r2SCAN run on Ca6NaCsGe2As2 (#10), face: (2 1 1) finished: A({211})/A_total from the Wulff construction = 0.0 %